Computed values

amorphous Sn18.2Ge10.3In5.8O65.7
functional: r²SCAN+rVV10
remark: a learned potential made the glass
density ρ: 6.027 g/cc
E-modulus: 111 GPa
average number of nearest neighbors per cation: 5.50
mean bond distance: 2.020 Å
formation energy: -1.73 eV per atom

amorphous Sn52In48 oxide
functional: r²SCAN+rVV10
remark: a learned potential made the glass
density ρ: 6.696 g/cc
E-modulus: 123 GPa
average number of nearest neighbors per cation: 5.83
mean bond distance: 2.110 Å
formation energy: -1.78 eV per atom

amorphous Hf29.9La4.1O66
functional: r²SCAN+rVV10
remark: a learned potential made the glass
density ρ: 9.021 g/cc
E-modulus: 138 GPa
average number of nearest neighbors per cation: 6.55
mean bond distance: 2.161 Å
formation energy: -3.75 eV per atom

amorphous cobalt-iron-boron (53 at.% Co, 22 at.% Fe and 25 at.% B)
functional: DFT (r2SCAN)
remark: a learned potential made the glass
density ρ: 7.919 g/cc
CN_avg: 12.0
mean bond distance: 2.396 Å
formation energy: -0.00845 eV per atom

amorphous Ta27.6Ba1.8O70.7
functional: r²SCAN+rVV10
remark: a learned potential made the glass
density ρ: 7.115 g/cc
E-modulus: 74.7 GPa
average number of nearest neighbors per cation: 5.78
mean bond distance: 2.038 Å
formation energy: -3.04 eV per atom

amorphous Hf17.7Al12.9Ta4.2O65.2
functional: r²SCAN+rVV10
remark: a learned potential made the glass
density ρ: 7.449 g/cc
E-modulus: 147 GPa
average number of nearest neighbors per cation: 5.78
mean bond distance: 2.005 Å
formation energy: -3.46 eV per atom

amorphous Si23Al9.9La2.5O64.6
functional: a learned potential
density ρ: 2.630 g/cc
number density: 69.16 atoms/nm³
coordination number averaged over all cations: 4.239

amorphous Si14.5B12.8Zr8.2O64.5
functional: r²SCAN+rVV10
remark: a learned potential made the glass
density ρ: 2.870 g/cc
E-modulus: 61.3 GPa
average number of nearest neighbors per cation: 4.04
mean bond distance: 1.695 Å
formation energy: -2.96 eV per atom

amorphous Y51Si49 oxynitride with 12% N
functional: r²SCAN+rVV10
remark: a learned potential made the glass
density ρ: 4.076 g/cc
E-modulus: 107 GPa
average number of nearest neighbors per cation: 5.31
mean bond distance: 2.081 Å
formation energy: -3.21 eV per atom

amorphous Bi9.1Ge3.1Te22.6O65.2
functional: r²SCAN+rVV10
remark: a learned potential made the glass
density ρ: 6.268 g/cc
E-modulus: 44.5 GPa
average number of nearest neighbors per cation: 4.53
mean bond distance: 2.079 Å
formation energy: -1.23 eV per atom

amorphous iron-cobalt-boron-phosphorus (39 at.% Fe, 25 at.% Co, 16 at.% B and 20 at.% P)
functional: DFT (r2SCAN)
remark: a learned potential made the glass
density ρ: 7.021 g/cc
CN_avg: 11.2
mean bond distance: 2.421 Å
formation energy: -0.123 eV per atom

amorphous Sn17.3Hf9.7Ga7.6O65.4
functional: r²SCAN+rVV10
remark: a learned potential made the glass
density ρ: 7.191 g/cc
E-modulus: 139 GPa
average number of nearest neighbors per cation: 5.85
mean bond distance: 2.057 Å
formation energy: -2.36 eV per atom

amorphous silicon aluminum boron titanium oxide (Si₀.₅₅Al₀.₂₇B₀.₁₁Ti₀.₀₇O₁.₈₁)
functional: r²SCAN+rVV10
remark: a learned potential made the glass
density ρ: 2.463 g/cc
E-modulus: 75.1 GPa
average number of nearest neighbors per cation: 4.04
mean bond distance: 1.666 Å
formation energy: -2.96 eV per atom

amorphous Al24.5Si14.8Ba3O34.6N23.1
functional: r²SCAN+rVV10
remark: a learned potential made the glass
density ρ: 3.270 g/cc
E-modulus: 153 GPa
average number of nearest neighbors per cation: 4.48
mean bond distance: 1.928 Å
formation energy: -2.33 eV per atom

amorphous Ge3Se7
functional: r²SCAN+rVV10
remark: a learned potential made the glass
density ρ: 4.052 g/cc
E-modulus: 14.1 GPa
CN_avg: 2.61
mean bond distance: 2.377 Å
formation energy: -0.183 eV per atom

amorphous Zn53Ga39Sn8 oxide
functional: r²SCAN+rVV10
remark: a learned potential made the glass
density ρ: 5.568 g/cc
E-modulus: 104 GPa
average number of nearest neighbors per cation: 4.48
mean bond distance: 1.957 Å
formation energy: -1.77 eV per atom